{"compound": "As dangling-bond defect (two Ga back bonds) in the near-interface region of the Al2O3/GaAs(001) stack with As-terminated GaAs", "system": "0.7 Å into the GaAs from interface 1, the upper As-terminated (001) face of GaAs against Al2O3, total charge 0, reaction: among the atoms of As• + NH3, a step that breaks As-As, Al-N and N-H and forms As-N, As-H and Al-N", "method": "r2SCAN", "remark": "one path at one site in one model; not checked against measurements", "energy of the initial state with respect to the neutral dangling bond plus free NH3 [eV]": -0.57, "relative energy of the final state (zero: separated neutral dangling bond and NH3 gas molecule) [eV]": 0.18}